Simulation summary

When Co2Ni2GeSi3 (space group Pm) is calculated with PW91, the formation energy is -0.42 eV per atom.